At the LAK on r2SCAN geometries level, a Ga atom (bonded to 4 O at 1.79 to 1.88 Å) in amorphous InGaZnO4 (cooled at 3 K/ps) (defect-free, quenched sample 8) (remark: such values missed their lab check; a learned potential made the glass; the sign means little, as η is near 1) shows a nuclear quadrupole coupling constant C_Q of ⁷¹Ga of 23.6 MHz.